- gas-phase reaction cyclo[C(CH2CH3)CH2CH2CHCHCH] → cyclo[C(CH2CH3)CH2CHCHCHCH] + H: optB88-vdW//PBE0-D3(BJ) (remark: not checked against measurements) enthalpy of reaction at 298 K 299.2 kJ/mol
- gas-phase reaction WCl5 + HF → WFCl4 + HCl: ωB97M-V//PBE0-D3(BJ) (remark: spin-orbit coupling is treated only roughly) enthalpy of reaction at 298 K -20.6 kJ/mol, reaction Gibbs free energy at 298 K and 1 bar -23 kJ/mol, reaction Gibbs free energy at 500 K and 1 bar -26 kJ/mol, reaction Gibbs free energy at 700 K and 1 bar -29 kJ/mol
- gas-phase ligand exchange Ir(Me-amd)(CO)2 + BH3 → IrH(CO)2 + BH2N(C(CH3)(NCH3))(CH3), Me-amd: N,N'-dimethylacetamidinate: ωB97M-V//ωB97X-D3(BJ) (remark: not checked against measurements) ΔH<sub>rxn</sub> at 298 K 31.4 kJ/mol, ΔG<sub>rxn</sub> (100 °C, 1 bar) 16.4 kJ/mol, ΔG<sub>rxn</sub> (200 °C, 1 bar) 11.6 kJ/mol, ΔG<sub>rxn</sub> (300 °C, 1 bar) 6.6 kJ/mol, ΔG<sub>rxn</sub> (400 °C, 1 bar) 1.6 kJ/mol
- gas-phase reaction SiF(CH3)3 → SiF(CH2)(CH3) + CH4: r²SCAN+rVV10//PBE0-D3(BJ) (remark: not checked against measurements) enthalpy of reaction at 298 K 239.0 kJ/mol
- gas-phase reaction AlH2(hfac) → AlH(hfac) + H, hfac: hexafluoroacetylacetonate: ωB97M-V//PBE0-D3(BJ) (remark: not checked against measurements) enthalpy of reaction at 298 K 267.8 kJ/mol
- gas-phase reaction Al(C2H5)2(CH3O) → Al(C2H5)(CH3O)(CH2) + CH3: ωB97M-V//PBE0-D3(BJ) (remark: not checked against measurements) enthalpy of reaction at 298 K 345.9 kJ/mol
- gas-phase reaction cyclo[CH2CHCHCH2CHCHCHCH] → cyclo[CCCH2CHCHCH2CHCH] + H2: rev-vdW-DF2//PBE0-D3(BJ) (remark: not checked against measurements) enthalpy of reaction at 298 K 209.0 kJ/mol
- gas-phase reaction AsH2(iBu) → AsH3 + Me2C=CH2: ωB97M(2)//PBE0-D3(BJ) (remark: not checked against measurements) enthalpy of reaction at 298 K 79.0 kJ/mol
- the gas-phase reaction SiH3N(C(CH3)(NCH3))(CH3) → SiH3N(C(CH3)(N))(CH3) + CH3: rev-vdW-DF2//PBE0-D3(BJ) (remark: not checked against measurements) enthalpy of reaction at 298 K 331.9 kJ/mol
- gas-phase reaction F2 → 2 F: rev-vdW-DF2//PBE0-D3(BJ) (remark: not checked against measurements) enthalpy of reaction at 298 K 219.6 kJ/mol
- addition reaction MoO<sub>2</sub>F<sub>2</sub> + Si<sub>2</sub>H<sub>6</sub> → Mo(SiH<sub>3</sub>O)<sub>2</sub>F<sub>2</sub> in the gas phase: CCSD(T)//ωB97X-D3(BJ) (remark: not checked against measurements) ΔH<sub>rxn</sub> at 298 K -101.2 kJ/mol
- gas-phase reaction WOBr4 → WBr4 + O: rev-vdW-DF2//PBE0-D3(BJ) (remark: not checked against measurements) enthalpy of reaction at 298 K 646.8 kJ/mol